DFT results

formula & space group & theory & modulus of rigidity (G) [GPa] & E [GPa] & Poisson's coefficient ν & D$_{calc}$ [g/cm³] & bulk modulus [GPa] & universal anisotropy index (5G_V/G$_{R}$ + K$_{V}$/K$_{R}$ − 6) & observed \\
\hline
C12H15N3S2 & Cc & r2SCAN+rVV10 & 5.8 & 14.9 & 0.29 & 1.44 & 11.5 & 2.9 & - \\
AgBi$_{5}$Te$_{8}$ & F-43m & r2SCAN+rVV10 & 4.9 & 14.1 & 0.44 & 6.87 & 42.2 & 0.44 & - \\
Ni7Ge & Fm-3m & DFT-r2SCAN & 95.3 & 248 & 0.30 & 9.28 & 209 & 0.66 & - \\
MgAl2(PO4)2(OH)2·8H2O & P-1 & DFT-r2SCAN & 37.5 & 93.9 & 0.25 & 2.25 & 61.3 & 0.62 & density = 2.23 g/cm³ (gordonite) \\
hilgardite-type Eu$_{2}$B$_{5}$O$_{9}$Br & - & DFT-r2SCAN & 50.0 & 123 & 0.23 & 4.55 & 75.0 & 1.0 & density = 4.53 g/cm³ (single crystal, measured density) \\
C23H30O9 & P1 & r2SCAN+rVV10 & 4.6 & 12.0 & 0.31 & 1.37 & 9.8 & 1.5 & - \\
Cs$_{2}$PoF$_{6}$ & P-3m1 & DFT-r2SCAN & 11.4 & 29.5 & 0.29 & 5.26 & 23.2 & 0.28 & - \\
Cs$_{2}$NaCo(CN)$_{6}$ & P2$_{1}$/c & DFT-r2SCAN & 8.0 & 21.3 & 0.34 & 2.70 & 21.7 & 1.0 & - \\
LaPdZnAl$_{2}$ & Imm2 & DFT-r2SCAN & 34.0 & 90.3 & 0.33 & 5.99 & 86.7 & 0.74 & - \\
Zr$_{5}$Ge$_{3}$ & P6$_{3}$/mcm & DFT-r2SCAN & 79.6 & 198 & 0.24 & 7.04 & 128 & 0.09 & density = 7.29 g/cm³ (Mn5Si3 type, x-ray density) \\
Zr$_{2}$Nb$_{2}$Pd & I4/mmm & DFT-r2SCAN & 46.6 & 126 & 0.35 & 8.27 & 144 & 0.05 & - \\
Pd$_{2}$Pt$_{3}$B$_{2}$ & C2/m & DFT-r2SCAN & 34.1 & 96.2 & 0.41 & 15 & 173 & 2.0 & - \\